Simulation summary

| Crystal | Space group | System | Method | Mean density of states in a window of roughly ±0.2 eV centred on E_F [states/eV per atom] | Strain energy [meV atom⁻¹] | σ (uniaxial, tension positive) [GPa] |
|---|---|---|---|---|---|---|
| SrLaAu₂P₂ | No. 164 | -1.2% uniaxial strain along [11-20] | HSE12s | 0.310 | 1.525 | -1.727 |